First-principles data

[hybrid DFT (HSE06)] interstitial hydrogen near the interface between GeO2 and Ge(001), d = 4.2 Å into Ge from interface 1, 2-fold Ge coordination for q = +1, 1-fold for q = -1 (remark: one site in one model; a metastable level; its rebonding leaves an atom further out short of a bond; this method missed its lab check): thermodynamic transition level ε(0/-1) relative to the Ge valence band maximum = 0.33 eV, (0/-1) charge transition level below the CBM of Ge = 0.34 eV, (0/-1) charge transition level above the VBM of amorphous GeO2 = 3.86 eV, CTL (0/-1) depth below the a-GeO2 CBM = 1.32 eV